formula  system  functional  remark  result
unpassivated a-Al2O3  one impact of a neutral 15 eV Ar atom, along the surface normal, targeted 0.1 Å off the highest Al atom, path 0.10 Å from Al (0.5 Å below the top) and 1.69 Å from O (at the top), 0 K slab, depth zero at the host's highest atom, positive downward  r2SCAN molecular dynamics  the total energy wasn't well conserved; one trajectory, not a mean; a learned potential made the glass  kinetic energy of the projectile (at 69.5 fs) 1.24 eV; kinetic energy of the projectile (at 95.3 fs) 1.26 eV; kinetic energy of the projectile (at 121.6 fs) 1.25 eV
H-terminated Si(111) with 5.2 H per nm² replaced by Cl  one impact of a neutral 50 eV Ar atom, incidence along the surface normal, impact parameter 1.16 Å with respect to Cl at height 2.0 Å and 1.16 Å with respect to Si at depth 0.1 Å, surface temperature 0 K, depth counted downward from the top host atom  r2SCAN molecular dynamics  one trajectory, not a mean  kinetic energy of the projectile (at 23.3 fs) 30.41 eV; kinetic energy of the projectile (at 28.7 fs) 30.95 eV; kinetic energy of the projectile (at 77.5 fs) 3.12 eV; kinetic energy of the projectile (at 195.4 fs) 2.68 eV; kinetic energy of the projectile (at 332.3 fs) 2.36 eV; kinetic energy of the projectile (at 443.6 fs) 2.33 eV
clean Mo(110)  one impact of a neutral 35 eV Ar atom, arriving at 90° to the surface plane, directed at a point 0.1 Å from the center of the broadest gap among the uppermost atoms, line of approach 1.56 and 1.72 Å from two top molybdenum atoms, target at 0 K, depths beneath the host's outermost atom, negative toward the vacuum  r2SCAN molecular dynamics  one trajectory, not a mean  kinetic energy of the projectile (at 1 fs) 35.03 eV; kinetic energy of the projectile (at 6 fs) 34.98 eV; kinetic energy of the projectile (at 11 fs) 34.59 eV; kinetic energy of the projectile (at 16.1 fs) 33.40 eV; kinetic energy of the projectile (at 21.3 fs) 29.50 eV; kinetic energy of the projectile (at 27.1 fs) 19.20 eV
one-layer-thick 2D WSe2  one impact of a neutral 25 eV H atom, incidence angle 0°, b = 0.51 Å from the topmost Se and b = 1.48 Å from W 1.7 Å below the top, T_slab = 0 K, depth below the uppermost host atom, negative above  r2SCAN molecular dynamics  the pseudopotentials make the closest collision's repulsion too low; one trajectory, not a mean  kinetic energy of the projectile (at 0.1 fs) 25.04 eV; kinetic energy of the projectile (at 1 fs) 25.07 eV; kinetic energy of the projectile (at 1.9 fs) 25.06 eV; kinetic energy of the projectile (at 2.9 fs) 24.36 eV; kinetic energy of the projectile (at 4.1 fs) 9.88 eV; kinetic energy of the projectile (at 5.2 fs) 23.24 eV
fluorinated monoclinic HfO2(-111), with 18.3 F per nm²  one impact of a neutral 50 eV Xe atom, incident along the normal, on a line that passes 1.14 Å from F 1.0 Å above the top and 1.30 Å from Hf 0.5 Å below the top, slab at 0 K, depths below the host's highest atom, negative above it  r2SCAN molecular dynamics  one trajectory, not a mean  kinetic energy of the projectile (at 1.3 fs) 50.02 eV; kinetic energy of the projectile (at 8.9 fs) 49.93 eV; kinetic energy of the projectile (at 16.5 fs) 48.99 eV; kinetic energy of the projectile (at 24.3 fs) 44.73 eV; kinetic energy of the projectile (at 32.6 fs) 37.34 eV; kinetic energy of the projectile (at 41.6 fs) 27.71 eV
β-Si3N4(0001) with 6.0 NH2/nm² and 6.0 NH/nm² after substituting Cl for 6.0 NH2/nm²  one impact of a neutral 50 eV Ar atom, incidence along the surface normal, impact parameter 0.08 Å with respect to H at height 0.7 Å and 0.49 Å with respect to N at depth 0.1 Å, surface temperature 0 K, depth counted downward from the top host atom  r2SCAN molecular dynamics  one trajectory, not a mean  kinetic energy of the projectile (at 0.8 fs) 50.02 eV; kinetic energy of the projectile (at 5 fs) 49.95 eV; kinetic energy of the projectile (at 9.2 fs) 49.55 eV; kinetic energy of the projectile (at 13.4 fs) 48.24 eV; kinetic energy of the projectile (at 17.6 fs) 44.36 eV; kinetic energy of the projectile (at 22.1 fs) 32.80 eV
(100)-oriented Si0.5Ge0.5 (2×1 surface reconstruction, termination of 1 Cl/dimer atom)  one impact of a neutral 25 eV Ar atom, normal incidence, aimed 0.1 Å from the highest Si atom, on a line passing 0.64 Å from an Cl 1.9 Å above the top and 0.10 Å from an Si at the top, slab at 0 K, depths below the host's highest atom, negative above it  r2SCAN molecular dynamics  one trajectory, not a mean  kinetic energy of the projectile (at 1.2 fs) 25.01 eV; kinetic energy of the projectile (at 7.1 fs) 24.93 eV; kinetic energy of the projectile (at 13 fs) 23.98 eV; kinetic energy of the projectile (at 19.3 fs) 18.23 eV; kinetic energy of the projectile (at 25.6 fs) 7.65 eV; kinetic energy of the projectile (at 29.6 fs) 4.91 eV
amorphous SiO2 bearing OH, in a rearranged configuration  one impact of a neutral 25 eV Ar atom, 0° off-normal, 0 K slab, initial line of flight 1.06 Å from O (z = 2.2 Å) and 1.50 Å from Si (z = 2.4 Å), depth z positive into the slab from the outermost host atom  r2SCAN molecular dynamics  the total energy wasn't well conserved; one trajectory, not a mean; a learned potential made the glass  kinetic energy of the projectile (at 1.2 fs) 25.03 eV; kinetic energy of the projectile (at 7.1 fs) 24.90 eV; kinetic energy of the projectile (at 13 fs) 23.87 eV; kinetic energy of the projectile (at 19 fs) 19.24 eV; kinetic energy of the projectile (at 22.9 fs) 14.64 eV; kinetic energy of the projectile (at 27.1 fs) 11.07 eV